crystal  method  remark  result
AlSb/Cd0.6875Mg0.3125Se0.875Te0.125 heterojunction, coherently strained to (110)-oriented GaSb  HSE06 + SOC  -  ΔEv (AlSb relative to Cd0.6875Mg0.3125Se0.875Te0.125) 1.329 eV; theoretical band gap Eg of AlSb 1.433 eV; theoretical band gap Eg of Cd0.6875Mg0.3125Se0.875Te0.125 1.763 eV
ZrO2 covered by crystalline Ag3Pt, with 4.5 interfacial O atoms per nm²  r2SCAN meta-GGA  a learned potential made the glass  vacuum WF of the gate electrode with the dielectric removed 5.677 eV; unrelaxed work of separation 2.404 J m-2
GaF3(10-14) on a Sr2Nb2O7(010) substrate  r²SCAN+rVV10  -  work per unit area to separate the interface into two free surfaces 1.02 J m-2; d_min (film–substrate) 1.99 Å; interfacial dipole energy 3.52 eV
Si0.65625Ge0.34375/Si0.90625Ge0.09375 on Si(001)  HSE06 + SOC  -  ΔEc (Si0.90625Ge0.09375 relative to Si0.65625Ge0.34375) -0.088 eV; ΔEv (Si0.65625Ge0.34375 relative to Si0.90625Ge0.09375) 0.258 eV; theoretical band gap Eg of Si0.65625Ge0.34375 0.875 eV; theoretical band gap Eg of Si0.90625Ge0.09375 1.046 eV